Computed values

At the PBEsol on HSE06 geometries level, a palladium substitutional on titanium in rutile TiO2 (P42/mnm) (charge -2, spin 1, about D2h symmetry, nucleus: Ti with 6 O at 1.86 to 2.03 Å, 3.53 Å from the atom with the most spin, mean of 4 alike) (remark: hardly checked against measurements for such a metal; much of the isotropic part may be the PAW potential's error; the orbital term is left out, and may be large) shows an isotropic ⁴⁷Ti hyperfine coupling a of 0.75 MHz.